Simulation summary

HISS run on Na₄Ni₅Pd [No. 8] (remark: doubtful) finished: ΔH_mix relative to Na₂Pd₃ (Immm) and Na₂Ni₃ (Immm) = -89.72 meV/atom